Within rVV10, trigonal Sc4SnSe7 [P-3m1, No. 164] is found to have a mh* (harmonic average over directions) of 0.687 m_e, a G_VRH of 19.41 GPa, an isotropic Young's modulus in the Voigt–Reuss–Hill (VRH) scheme of 49.74 GPa, a stiffness matrix element C11 of 87.52 GPa and a stiffness matrix element C12 of 26.96 GPa.
orthorhombic GaAl4N5 [Immm, No. 71] was studied in r²SCAN+D3(BJ)-ATM (remark: without LO-TO splitting), where its top zone-centre optical mode equals 807 1/cm.
orthorhombic Sn5Cu [Cmmm, No. 65] (using the AgSn5 cell parameters) was studied in r2SCAN meta-GGA (remark: without LO-TO splitting), where its top zone-centre optical mode equals 107 1/cm.
Within DFT (PBEsol), monoclinic LiSbO2 [C2/c, No. 15] is found to have an atomic volume of 15.3 A^3/atom.
Within HSE06 hybrid DFT, tetragonal Ni2ZrSi2 [I4/mmm, No. 139] (ε_biax = -2.25% in the (110) plane) is found to have an average DOS within approximately ±0.2 eV of the Fermi level of 0.350 states/eV per atom, a strain energy per atom of 13.79 meV atom⁻¹ and a mean in-plane stress σ∥ (positive = tensile) of -7.484 GPa.
orthorhombic Cu2BaP4 [Fddd, No. 70] was studied in r2SCAN meta-GGA, where its ΔHf equals -0.37 eV per atom.
tetragonal Al4AgNi2Co [P4/mmm, No. 123] was studied in r2SCAN meta-GGA, where its average DOS within approximately ±0.2 eV of the Fermi level equals 0.527 states/eV per atom.
Within SCAN0, trigonal Zn5Hg3S5Se3 [P3m1, No. 156] (ε_biax = +2.4% in the (0001) plane) is found to have a computed direct gap Eg,dir of 1.651 eV.